Computed values

We ran r2SCAN on CaPd4YZn2 (#187) and found that its crystal density is 7.596 g/cm^3, its average nearest-neighbor distance is 2.695 Å, its unit cell dimension a is 4.365 Å, its lattice parameter c is 9.083 Å and its mean bond length between the Zn site and its 6 nearest neighbours is 2.614 Å.

When BiI6InRb2 (#146) is calculated with PBEsol, the lowest zone-center optical phonon frequency (negative if imaginary) is 24.04 1/cm.